Calculated properties

compound & space group & system & functional & remark & result \\
\hline
AlCo & Pm3̄m & helium in an interstitial position, most stable site, He next to 2 Co & r2SCAN & run without spin, though r2SCAN would give the crystal moments & shortest He-Co distance 1.62 Å; distance of He from the nearest ideal Co site 1.41 Å \\
β-Si₃N₄(0001) with respective NH₂ and NH surface densities of 6.0 and 6.0 nm⁻² & - & reaction N-SiF3* + NH3 → N-SiF2(NH2)* + HF (co-reactant's ligand exchange; following N-H* + SiF4 → N-SiF3* + HF; the grafted Si is bonded to one NH of the surface), 1.50 nm² cell & HSE06-D3(BJ)//r2SCAN+rVV10 with a ωB97M-V cluster correction & not checked against measurements & adsorption energy before reaction (negative if bound) -0.51 eV; reaction energy (from the separated reactants to the separated products) 0.85 eV; reaction energy (from the separated reactants to the adsorbed products, before desorption) 0.16 eV; desorption energy of the gaseous product 0.69 eV \\
α-cristobalite SiO₂(101) surface with 4.9 single silanol groups per nm² & - & band of the umbrella of CH3 bonded to Ga (2 modes per cell) at the reacting site after the step Hf-O-H* + GaMe3 → Hf-O-GaMe2* + CH4 (earlier: HfCl4 binds at O-H and loses Cl as HCl, then H2O replaces the grafted group's Cl with OH, releasing HCl (three times)), 1.6 nm² cell & rev-vdW-DF2 & not checked against measurements; the product may have lower forms & infrared intensity (per cell, field normal to the surface) 5.6 km/mol \\
amorphous In-Ga-Zn-O (In:Ga:Zn = 1:1:2) & - & Zn atom (bonded to 4 O at 1.90 to 2.01 Å), defect-free, quenched sample 7 & r2SCAN & such values missed their lab check; a learned potential made the glass & quadrupole coupling C_Q of ⁶⁷Zn 13.1 MHz; field-gradient asymmetry η 0.59 \\
single Hf atom on Se-deficient freestanding monolayer 1T-HfSe₂, with a closest pair of Se atoms removed from the top and bottom surfaces & - & where it lands & r2SCAN+rVV10 & this method missed its lab check & distance from the sheet's mid-plane 1.94 Å \\
Ga-on-Al substitution close to the Al₂O₃/GaN(0001) heterointerface & - & 2.2 Å into the amorphous Al2O3 from interface 1, the Ga face, (0001), of GaN against Al2O3, at a site bonded to 5 O, Fermi level at the VBM of GaN, against α-Ga and fcc Al & HSE06 & one site in one model; includes a wider rearrangement of the stack; a hybrid's energy for a metal is a doubtful reference; not checked against measurements & formation energy (charge 0) 2.57 eV \\
an extra Y atom in amorphous SiO2 with one OH group to six Si & - & charge +1, mean over cells & r2SCAN & the glass is a bond-switching model & Bader charge of Y (at the start of migration) 2.29 e; net spin moment (at the start of migration) 0.0 μB; distance from Y to its nearest atom (at the start of migration) 2.03 Å; strain energy of the glass (at the start of migration) 7.88 eV \\
O vacancy with added 2 F near the interface of La-doped HfO2/SiO2 on Si(001) & - & 0.2 Å into the amorphous HfO2 from interface 2, the first interface of SiO2 with HfO2 & HSE06 & one site in one model; includes a wider rearrangement of the stack; a lower structure may be missing; not checked against measurements & binding energy (positive if bound) relative to 2 free F atoms (Fermi level at the VBM of Si) 8.54 eV; binding energy (positive if bound) relative to 2 free F atoms (Fermi level at mid-gap of Si) 9.67 eV; binding energy (positive if bound) relative to 2 free F atoms (Fermi level at the CBM of Si) 10.79 eV \\